Computed values

Within PET-OMat-S (machine-learned potential), CrB4 (Pnnm) is found to have a formation energy of -0.29 eV per atom.
ordered Ba$_{0.5}$Sr$_{0.5}$RuO$_{3}$ (No. 38) was studied in PBE (remark: doubtful: it includes the strain energy of another functional's geometry), where its formation energy equals -1.69 eV per atom.